Computed values

* In-Ga-Zn oxide (amorphous, 1:2:1 metal atomic ratio), O atom (bonded to 2 Ga and 1 Zn; 3.30 Å from the defect) at interstitial H (charge +1; as a hydroxyl; nearest metals Ga at 2.3 Å, Zn at 2.4 Å, Ga at 2.5 Å, Zn at 2.7 Å and Ga at 2.9 Å): HSE06 on r2SCAN geometries (remark: such values missed their lab check; a learned potential made the glass) nuclear quadrupole coupling constant C_Q of ¹⁷O 5.70 MHz
* (100)-oriented Si0.5Ge0.5 with every surface dimer passivated as Si–OH and Ge–H, on alternate sides of the dimer row, etch step (*Ge)2(*GeH)Si(OH) + HF(g) → (*Ge)2(*GeH)SiF + H2O(g) (HF replacing OH), at the Si that starts bonded to O at 1.66, Ge at 2.39, Ge at 2.39 and Ge at 2.46 Å, whose 1.66 Å bond breaks, 1.22 nm² cell: transition-state theory on HSE06-D3(BJ)//r2SCAN+rVV10 (remark: r2SCAN+rVV10 missed its lab check on barriers; one random arrangement of the alloy) log₁₀[r(1 Torr, 25 °C)/s⁻¹] for reaction from the gas phase (r per free site) -8.1, log₁₀[r(1 Torr, 250 °C)/s⁻¹] for reaction from the gas phase (r per free site) -3.7, log₁₀[r(1 Torr, 600 °C)/s⁻¹] for reaction from the gas phase (r per free site) -1.3, log₁₀ of the surface reaction rate constant k (s⁻¹) from the adsorbed state at 25 °C -7.8, log₁₀ of the surface reaction rate constant k (s⁻¹) from the adsorbed state at 250 °C 0.8, log₁₀ of the surface reaction rate constant k (s⁻¹) from the adsorbed state at 600 °C 5.3
* oxygen vacancy in amorphous indium–gallium–zinc oxide (In:Ga:Zn atomic ratio 3:1:2), 168-atom sample no. 2: HISS + transition-state theory with r2SCAN prefactors (remark: a learned potential made the glass; not checked against measurements) common logarithm of the defect's effective diffusion coefficient in cm² s⁻¹, 100 °C, E_F = E_C, trapping at charge 0 included -19.1, common logarithm of the defect's effective diffusion coefficient in cm² s⁻¹, 200 °C, E_F = E_C, trapping at charge 0 included -15.3, common logarithm of the defect's effective diffusion coefficient in cm² s⁻¹, 300 °C, E_F = E_C, trapping at charge 0 included -12.9, common logarithm of the defect's effective diffusion coefficient in cm² s⁻¹, 400 °C, E_F = E_C, trapping at charge 0 included -11.3
* amorphous SiO2 with 4.1 OH per nm², etch step (*O)3Si(OH) + HCl(g) + H2O(g) → (*O)3SiCl + H2O(g) + H2O(g) (HCl replacing OH, with H2O as the proton's relay), at a site where one Si atom starts bonded to O at 1.59, O at 1.61, O at 1.64, O at 1.65 Å, 1.45 nm² cell: r2SCAN+rVV10 (remark: not checked against measurements; one patch of a glass that a learned potential made; one site of one small amorphous model; the surface is metastable, as it has a lower form) ΔE (separated reactants → separated products) 0.50 eV, reaction energy from the separated reactants to the separated products, at the best site found 0.41 eV, reaction energy before product desorption, relative to the separated reactants -0.29 eV, total desorption energy of both gaseous products 0.78 eV